DFT results

At the rev-vdW-DF2 level, the band of the O-H stretch of hydrogen-bonded OH bonded to Si (the higher in wavenumber of 2 such; one mode per cell) at the reacting site before the step O-H* + SiMe3(NC4H8) → O-SiMe2(NC4H8)* + CH4 on a-SiO2 with 4.1 surface OH sites per nm² (cell area 1.5 nm²) (remark: not checked against measurements; one small patch, and a learned potential made the glass) shows an IIR per cell (E ⊥ surface) of 0.0 km/mol.